Simulation summary

Formula & Space group & System & Method & Remark & Result \\
\hline
Ag & Fm$\bar{3}$m & (001) face, t$_{film}$ = 6.2 Å & GGA-PBEsol & - & N(E) within ~0.2 eV of E$_{F}$ 0.359 states/eV per atom \\
ordered Sn$_{0.25}$Si$_{0.75}$ & P3m1 & (11$\bar{2}$0) face, hydrogen-terminated film, 4.0 Å thick & GGA-PBEsol & - & ionisation energy 5.49 eV \\
Sn$_{5}$C$_{3}$ & P$\bar{4}$3m & - & GGA-PBE & - & N(E) within ~0.4 eV of E$_{F}$ 0.276 states/eV per atom \\
AlB$_{2}$N$_{3}$ & Cc & (010) face, t$_{film}$ = 8.0 Å & r²SCAN & - & theoretical min. direct gap 3.086 eV \\
orthorhombic Ru₂Cl₃Br₃ & Amm2 & - & rVV10 & - & cell parameter a 5.813 Å; b 10.81 Å; c 6.257 Å \\
Pd & - & (001) thin film, approximately 14 Å thick, with Cu on the outermost Pd sites & GGA-PBE & doubtful & magnetic moment 0.17 μB per atom \\
ordered Sn$_{0.5}$Ge$_{0.5}$Se$_{0.5}$Te$_{0.5}$ & Cm & - & GGA-PBEsol & - & cell parameter a 13.96 Å; b 4.176 Å; c 7.307 Å; ρ$_{calc}$ 6.312 g/cm^3; average nearest-neighbor distance 2.829 Å; angle between the a and c axes of the conventional cell 100.6 deg \\
Si2GeSn & Cm & - & rev-vdW-DF2 & - & E$_{f}$ 0.13 eV atom⁻¹ \\